DFT (r2SCAN) predicts that Y3Mg3Cu2Au (P-62m) has an unscreened Drude plasma frequency ħω_p of 3.70 eV, a minimum principal-axis bare plasma energy ħω_p,min of 3.05 eV, a lowest plasmon frequency of 11.71 eV, a localized surface plasmon resonance quality factor −ε1/ε2 at 633 nm of 0.44, a solar absorptance at zero transmittance of 35 % and a daylight transmission at 10 nm thickness of 30 %.

DFT (r2SCAN) predicts that Ni2PdTi (P4/mmm) has an unscreened Drude plasma frequency ħω_p of 2.58 eV, a minimum principal-axis bare plasma energy ħω_p,min of 2.46 eV, a lowest plasmon frequency of 11.06 eV, a localized surface plasmon resonance quality factor −ε1/ε2 at 633 nm of 0.01, a solar absorptance at zero transmittance of 35 % and a daylight transmission at 10 nm thickness of 8 %.

DFT (r2SCAN) gives Ba3Ga3Zn8 (C2/m) an unscreened Drude plasma frequency ħω_p of 3.31 eV, a minimum principal-axis bare plasma energy ħω_p,min of 2.40 eV, a lowest plasmon frequency of 10.52 eV, a localized surface plasmon resonance quality factor −ε1/ε2 at 633 nm of 0.06, a solar absorptance at zero transmittance of 39 % and a daylight transmission at 10 nm thickness of 19 %.

r²SCAN+U predicts that CeO6SrTi2 (I-42m) has an unscreened Drude plasma frequency ħω_p of 2.58 eV, a minimum principal-axis bare plasma energy ħω_p,min of 2.44 eV, a lowest plasmon frequency of 1.28 eV, a transparency bandwidth above the plasmon resonance of 0.00 eV, a solar absorptance at zero transmittance of 79 % and a daylight transmission at 10 nm thickness of 92 %.

DFT (r2SCAN) gives AgLaPt (Pnma) an unscreened Drude plasma frequency ħω_p of 3.29 eV, a minimum principal-axis bare plasma energy ħω_p,min of 2.84 eV, a lowest plasmon frequency of 11.33 eV, a localized surface plasmon resonance quality factor −ε1/ε2 at 633 nm of 0.07, a solar absorptance at zero transmittance of 46 % and a daylight transmission at 10 nm thickness of 38 %.

DFT (r2SCAN) gives Au7Ca2Sn (P-4m2) an unscreened Drude plasma frequency ħω_p of 4.44 eV, a minimum principal-axis bare plasma energy ħω_p,min of 4.22 eV, a lowest plasmon frequency of 9.90 eV, a localized surface plasmon resonance quality factor −ε1/ε2 at 633 nm of 0.79, a solar absorptance at zero transmittance of 33 % and a daylight transmission at 10 nm thickness of 40 %.

DFT (r2SCAN) gives Ca3Pd2Zn3 (Cmcm) an unscreened Drude plasma frequency ħω_p of 3.74 eV, a minimum principal-axis bare plasma energy ħω_p,min of 2.79 eV, a lowest plasmon frequency of 11.05 eV, a localized surface plasmon resonance quality factor −ε1/ε2 at 633 nm of 0.75, a solar absorptance at zero transmittance of 31 % and a daylight transmission at 10 nm thickness of 36 %.

DFT (r2SCAN) predicts that La4Ni2Zn3 (P2/m) has an unscreened Drude plasma frequency ħω_p of 3.30 eV, a minimum principal-axis bare plasma energy ħω_p,min of 2.69 eV, a lowest plasmon frequency of 12.02 eV, a localized surface plasmon resonance quality factor −ε1/ε2 at 633 nm of 0.24, a solar absorptance at zero transmittance of 37 % and a daylight transmission at 10 nm thickness of 25 %.

r²SCAN+rVV10 gives AgCaSn2Te4 (P2/m) an unscreened Drude plasma frequency ħω_p of 2.55 eV, a minimum principal-axis bare plasma energy ħω_p,min of 2.25 eV, a lowest plasmon frequency of 14.25 eV, a solar absorptance at zero transmittance of 59 %, a daylight transmission at 10 nm thickness of 30 % and a hyperbolic spectral bandwidth Δ(ħω) of 0.00 eV.

DFT (r2SCAN) predicts that Ag2AlMg8 (Imm2) has an unscreened Drude plasma frequency ħω_p of 5.51 eV, a minimum principal-axis bare plasma energy ħω_p,min of 4.98 eV, a lowest plasmon frequency of 10.72 eV, a localized surface plasmon resonance quality factor −ε1/ε2 at 633 nm of 1.4, a solar absorptance at zero transmittance of 20 % and a daylight transmission at 10 nm thickness of 17 %.

DFT (r2SCAN) gives BaCaLa2Ni (P4/mmm) an unscreened Drude plasma frequency ħω_p of 2.53 eV, a minimum principal-axis bare plasma energy ħω_p,min of 2.20 eV, a lowest plasmon frequency of 9.46 eV, a localized surface plasmon resonance quality factor −ε1/ε2 at 633 nm of 0.34, a solar absorptance at zero transmittance of 41 % and a daylight transmission at 10 nm thickness of 31 %.

DFT (r2SCAN) predicts that CoHfSc2 (Pnma) has an unscreened Drude plasma frequency ħω_p of 2.09 eV, a minimum principal-axis bare plasma energy ħω_p,min of 1.63 eV, a lowest plasmon frequency of 14.73 eV, a solar absorptance at zero transmittance of 45 %, a daylight transmission at 10 nm thickness of 22 % and a hyperbolic spectral bandwidth Δ(ħω) of 0.00 eV.

DFT (r2SCAN) predicts that AgAl3Sr2 (Cm) has an unscreened Drude plasma frequency ħω_p of 3.51 eV, a minimum principal-axis bare plasma energy ħω_p,min of 2.56 eV, a lowest plasmon frequency of 11.70 eV, a solar absorptance at zero transmittance of 42 %, a daylight transmission at 10 nm thickness of 23 % and a hyperbolic spectral bandwidth Δ(ħω) of 0.00 eV.

r²SCAN+rVV10 gives SrCaCuSe3 (Cmcm) an unscreened Drude plasma frequency ħω_p of 1.86 eV, a minimum principal-axis bare plasma energy ħω_p,min of 1.24 eV, a lowest plasmon frequency of 1.30 eV, a transparency bandwidth above the plasmon resonance of 0.00 eV, a solar absorptance at zero transmittance of 74 % and a daylight transmission at 10 nm thickness of 92 %.

DFT (r2SCAN) predicts that AlSiSr (I4_1md) has an unscreened Drude plasma frequency ħω_p of 3.75 eV, a minimum principal-axis bare plasma energy ħω_p,min of 3.34 eV, a lowest plasmon frequency of 13.00 eV, a solar absorptance at zero transmittance of 56 %, a daylight transmission at 10 nm thickness of 40 % and a hyperbolic spectral bandwidth Δ(ħω) of 0.00 eV.

DFT (r2SCAN) gives Ag2Au4Pd3 (C2/m) an unscreened Drude plasma frequency ħω_p of 5.78 eV, a minimum principal-axis bare plasma energy ħω_p,min of 5.38 eV, a localized surface plasmon resonance quality factor −ε1/ε2 at 633 nm of 0.44, a solar absorptance at zero transmittance of 35 %, a daylight transmission at 10 nm thickness of 31 % and a hyperbolic spectral bandwidth Δ(ħω) of 0.00 eV.